Simulation summary

transition-state theory on optB88-vdW//r2SCAN+rVV10 gives HfI4 adsorbed on a full inhibitor layer of 3-hexyne (bound by hexyne → C6H9* + ½ H2; 3.2 per nm²) on bare Ru(0001) (1.57 nm² cell, gas at 10 Pa) (remark: not checked against measurements; with estimated vibrations) a common logarithm of the fraction of sites occupied by the intact molecule at equilibrium at 250 °C, disregarding reactions of -7.9.
B2GP-PLYP-D3(BJ)//ωB97X-D3(BJ) predicts that the gas-phase DEA pathway from ZrF(OH)2 to the fragment anion OH⁻ and its neutral counterpart ZrF(OH) (remark: not checked against measurements; a ground state's spin is unsure) has a thermodynamic threshold energy at 0 K of 4.03 eV.
ωB97M-V//ωB97X-D3(BJ) gives electron-impact ion-pair formation from gas-phase SnH2F2 giving SnH2F⁺ and F⁻ (remark: not checked against measurements) a thermodynamic threshold energy at 0 K of 9.74 eV.
PBE0-D3(BJ)/SMD//B3LYP-D4 predicts that aqueous Si-N acid hydrolysis of Si(NHSiH3)(NH2)2-NH2 (SiN cluster model) with H3O⁺ (3 added explicit waters, c(etchant) = 1 mol/L, along the associative path) (remark: this method missed its lab check; the change with temperature is unreliable; ωB97M-V's Si-N barriers are far below those from measured etch rates) has a base-10 logarithm of the per-bond Eyring rate in s⁻¹ at 80 °C and an etchant concentration of 1 mol L⁻¹ of 9.1 and a base-10 logarithm of the per-bond Eyring rate in s⁻¹ at 160 °C and an etchant concentration of 1 mol L⁻¹ of 9.7.
hybrid DFT (HSE06) gives O_i in an a-HfO2 stack with TiN(001) electrodes on both sides (9.0 Å from the outermost electrode plane at interface 1, in a-HfO2, 8.6×10¹³ cm⁻²) (remark: one site in one model) an equilibrium defect charge state at the electrode's Fermi level of -2 e, a number of electrons transferred from the defect to the electrode (Bader) of -0.93, an O–Hf bond length, the shortest bond of the O atom of 2.01 Å and a Bader charge on O of -1.34 e.
r2SCAN with HSE06 band edges predicts that Pd on La's site in hexagonal La2O3 [P-3m1] (remark: a further charge may be stable) has a most positive stable charge of 3 e and a minimum stable charge state of -3 e.
ωB97X-D3(BJ) predicts that gaseous AlH2(NEt2)⁻ (doublet, anion of: (diethylamido)dihydridoaluminium) (remark: the ion is at best metastable) has an energy of zero-point vibrations of 4.094 eV.
ωB97M-V/SMD//B3LYP-D4 predicts that the aqueous cleavage of the Si-O bond of C6H18O3Si3 (SMILES C[Si]1(C)O[Si](C)(C)[O:2][Si:1](C)(C)O1, between its mapped atoms) by OH⁻ (3 further explicit waters, etchant at 1 mol/L, associative path) (remark: this method missed its lab check) has a Gibbs free energy of association of the separated reactants into the reactant complex at 25 °C of 39.9 kJ/mol, a relative Gibbs energy of TS1 (Si-O formation, 25 °C, separated reactants taken as zero) of 64.8 kJ/mol, a G_rel of the intermediate (adduct, 25 °C, separated reactants as reference) of 53.2 kJ/mol, a ΔG‡(TS2) with respect to the separated reactants for Si–O bond scission at 25 °C of 62.4 kJ/mol and a free energy of the product complex with respect to the isolated reactants at 25 °C of 1.0 kJ/mol.
RPBE at r2SCAN's lattice predicts that C on N's site in Si2N2O [Cmc21] (charge +1, C1 symmetry, atom: the defect's C, with 3 Si as neighbours) has an Einstein frequency along the stiffest axis (all other atoms fixed) of 862 cm-1.
rev-vdW-DF2 gives the reaction C2* → 2 C* on Hf/N-terminated HfN(100) (remark: this method missed its lab check; the program warned about an electronic state) an activation energy from the adsorbed reactant of 2.91 eV.
hybrid DFT (HSE06) gives an O vacancy with added H near the interface of amorphous HfO2 on amorphous SiO2 (0.3 Å into the amorphous HfO2 from interface 1) (remark: one site in one model; a metastable level; this method missed its lab check) an ε(+1/0) − E_VBM, a-HfO2 of 4.70 eV.
HSE06-D3(BJ)//r2SCAN+rVV10 gives the reaction H* + H* → H2(g) (recombinative desorption) at neighbouring atoms of two dimers in one row (Si-H and Si-H) on H-covered Si(001)-2×1, strained by −1.5% in its plane (2.29 nm² cell) (remark: r2SCAN+rVV10 missed its lab check on barriers) an activation barrier of 2.31 eV, an Eb,rev referenced to the adsorbed products of 0.04 eV and an overall barrier height, largest energy difference between any state and a later, higher one, counting desorption of 2.35 eV.
HSE06 on r2SCAN geometries gives an O atom (bonded to 2 Ga and 1 Zn; 3.20 Å from the defect) at an O vacancy holding two H (charge +2; as one H on metal and a hydroxyl; the missing O was bonded to 3 Ga; nearest metals Ga at 1.8 Å, Ga at 2.4 Å, Ga at 2.8 Å, Ga at 2.9 Å and Ga at 3.1 Å) in amorphous In-Ga-Zn-O (In:Ga:Zn = 1:4:1) (remark: such values missed their lab check; a learned potential made the glass) a ¹⁷O quadrupole coupling constant (C_Q) of 5.12 MHz.
r2SCAN+rVV10 predicts that tetrakis(dimethylamido)hafnium adsorbed on a full inhibitor layer of (dimethylamino)trimethylsilane (bound by SiMe3(NMe2) + H* → SiC3H9* + C2H7N; 2.7 per nm²) on amorphous WO3 with 4.1 OH per nm² (a model of tungsten's native oxide) (1.46 nm² cell) (remark: not checked against measurements; one patch of a glass that a learned potential made) has an adsorption energy of the intact molecule, negative when bound of -0.67 eV.
PBEsol on r2SCAN+rVV10 geometries gives rutile TiO2 with 1 Al for Ti and 1 P for Ti in 8 formula units (lowest arrangement found, stress-free, space group P1, the ideal rutile cell's axes a ≤ b) (remark: this method missed its lab check) an ε∞,aa of 5.42, a b-axis optical permittivity of 5.68 and a high-frequency relative permittivity parallel to the c axis of 6.70.
ωB97X-D3(BJ) gives the gas-phase reaction HN(CH3)2 + cyclo[OSiH2OSiH2] → CH3N(CH3)SiH2OSiH2OH (second reactant: a molecular model of a siloxane ring of two Si; surface modeled: silica) a reaction entropy change ΔS at 298 K and a pressure of 1 bar of -125.6 J/(mol K) and a ZPE correction to ΔH_rxn of 1.0 kJ/mol.
RPBE//rev-vdW-DF2 gives the reaction SiCl3OH* → SiCl2OH* + Cl* on Si-terminated tetragonal MoSi2(112) a transition-state energy relative to the gas-phase reactant of 1.11 eV.
DFT (r2SCAN) gives D022 Al3Hf(112) with one adsorbed Cl atom per cell (116 Å² surface cell) (remark: not checked against measurements) a fraction of reflected electrons with conserved in-plane wavevector of 0.66 and an interband reflection fraction for electrons of 0.23.
hybrid DFT (HSE06) predicts that Ge-doped wurtzite Al0.67Sc0.33N with Ge on 18.8% of cation sites and charge-compensating vacancies on 6.25% of cation sites (zero pressure, one Al20Sc16Ge9N48 SQS) has a stiffened longitudinal acoustic velocity along c of 7.82 km s⁻¹.
r2SCAN+rVV10 gives a surface Si atom (bonded to O and 2 C, and to F of the adsorbate; 1.4 Å below the adsorbate-free surface's top heavy atom; one of 2 alike) beside reacted ClF3 (split into CH3Cl (with CH3 from the slab, with no bond to the surface), CH3F (with CH3 from the slab, with no bond to the surface) and 2 × F (on Si)) on α-cristobalite SiO2 (101) with a trimethylsiloxy grafting density of 2.4 nm⁻² and a surface OH density of 2.4 nm⁻² (surface coverage 0.61 nm⁻²) (remark: one of several forms of this termination; other products may be lower) a d_Si-O of 1.65 Å, a d_min(Si–C) of 1.84 Å, a largest bonded Si–C distance of 1.85 Å and an interatomic distance of the Si-F bond (substrate to adsorbate) of 1.61 Å.
transition-state theory on HSE06-D3(BJ)//r2SCAN+rVV10 predicts that the reaction Zr(NMe2)4 → ZrC8H24N4(H)* (in which the surface's O-H bond parts, with what it took from the surface in brackets; Zr(NMe2)4 = tetrakis(dimethylamido)zirconium) on amorphous HfO2 with 6.7 OH per 100 Å² of surface (1.19 nm² supercell, gas pressure 10 Pa) (remark: r2SCAN+rVV10 missed its lab check on sticking probabilities; from a constrained structure, not a true saddle; one patch of a glass that a learned potential made; with estimated vibrations) has a log10 of the back-reaction rate constant in s⁻¹ at 250 °C of 7.1 and a log10 of the forward turnover frequency in s⁻¹ at 250 °C, neglecting the reverse reaction of 4.1.
DFT (r2SCAN) predicts that a H–vacancy defect pair (H_i–V_N) in β-silicon nitride [P63/m, #176] (charge -2, Cs symmetry, atom: the defect's H, with 1 Si as neighbours) has an Einstein frequency along the stiffest axis (all other atoms fixed) of 1860 cm-1, an Einstein wavenumber along the intermediate principal axis (all other atoms fixed) of 1035 cm-1 and a lowest principal Einstein frequency of the atom with the rest of the lattice held fixed of 879 cm-1.
DFT (r2SCAN) predicts that polar o-Hf0.5Zr0.5O2 co-doped on the cation sublattice with Al (12.5%) and Nb (12.5%) (zero pressure, one Hf12Zr12Al4Nb4O64 SQS) (remark: not checked against measurements) has an average ion-clamped dielectric constant ε∞ of 4.82.
DFT (r2SCAN) predicts that Sb segregated at the Σ5 (210)[001] symmetric tilt grain boundary in fcc Cu (0.86 nm² per solute atom) (remark: this method missed its lab check) has an E_seg,min (from a bulk Cu substitutional site, negative if bound) of -0.93 eV.